First-principles data

r2SCAN+rVV10 run on Pm-3m NdHg(100) on Cmc21 SrBi2Ta2O9(100) (remark: this method failed a lab check: work of separation) finished: ideal work of separation = 3.87 J m⁻²
r2SCAN+rVV10 run on Im-3m Na(100) on P-3m1 Ta2C(01-11) finished: ideal work of separation = 1.01 J m⁻², shortest nearest-neighbour distance across the interface = 2.47 Å, work function difference (Na minus Ta2C) = -1.89 eV